DFT results

Formula	Case	Theory	Mean Born effective charge of Sr [e]	Mean Born effective charge of Hf [e]	Mean Born effective charge of Mo [e]	Mean Born effective charge of O [e]
polar orthorhombic HfO2 (space group Pca2_1) with 3.12% of the cations replaced by Sr and 3.12% by Mo	stress-free, one quasi-random Hf30SrMoO64 cell	r²SCAN+rVV10	2.66	5.23	6.30	-2.59